## YB (R-3m)
r2SCAN+rVV10, from the Fermi surface results
mean plasma frequency: 4.04 eV

## CuCa2 (Pnma)
r2SCAN, from the Fermi surface results
mean plasma frequency: 3.34 eV

## ZnNi6Mn (P4/mmm)
r2SCAN, from the Fermi surface results
mean plasma frequency: 5.52 eV

## CsCl-type titanium(IV) carbide
r2SCAN, from the Fermi surface results
mean plasma frequency: 6.32 eV

## AgSnTe2 (P4/mmm)
r2SCAN, from the Fermi surface results
mean plasma frequency: 4.89 eV

## NiZr2Si (P21/m)
r2SCAN, from the Fermi surface results
mean plasma frequency: 3.22 eV

## Nb7BaO9 (P4/mmm)
r2SCAN, from the Fermi surface results
mean plasma frequency: 2.94 eV

## D022 niobium trialuminide (I4/mmm)
r2SCAN, from the Fermi surface results
mean plasma frequency: 1.62 eV

## W6NdS8 (R-3)
r2SCAN+rVV10, from the Fermi surface results
mean plasma frequency: 1.61 eV

## CdPtY4 (F-43m)
r2SCAN, from the Fermi surface results
mean plasma frequency: 1.51 eV

## Ta5Ba2O9 (P4/mmm)
r2SCAN, from the Fermi surface results
mean plasma frequency: 3.18 eV

## SbTeSe4 (P2/m)
r2SCAN+rVV10, from the Fermi surface results
mean plasma frequency: 2.62 eV

## Rh2SrB2 (Fddd)
r2SCAN, from the Fermi surface results
mean plasma frequency: 2.32 eV

## RuMo2B2 (Pnnm)
r2SCAN, from the Fermi surface results
mean plasma frequency: 3.55 eV

## SnAu4Ag4 (I4/mmm)
r2SCAN+rVV10, from the Fermi surface results
mean plasma frequency: 7.03 eV

## GaNa6Ge2 (C2/m)
r2SCAN+rVV10, from the Fermi surface results
mean plasma frequency: 3.54 eV

## FeHfGe (P-62m)
r2SCAN, from the Fermi surface results
mean plasma frequency: 2.28 eV

## Na4As3 (Cmcm)
r2SCAN+rVV10, from the Fermi surface results
mean plasma frequency: 1.89 eV

## Ni12Y2As7 (P-6)
r2SCAN, from the Fermi surface results
mean plasma frequency: 1.99 eV

## BiSc2Te (P63/mmc)
r2SCAN, from the Fermi surface results
mean plasma frequency: 3.07 eV

## tetragonal trinickel phosphide
r2SCAN, from the Fermi surface results
mean plasma frequency: 2.61 eV

## ZrY4Si3 (P-31m)
r2SCAN, from the Fermi surface results
mean plasma frequency: 2.08 eV

## AuPt3 (Pm-3m)
r2SCAN, from the Fermi surface results
mean plasma frequency: 6.89 eV

## Pt3Ru (P4/mmm)
r2SCAN, from the Fermi surface results
mean plasma frequency: 6.94 eV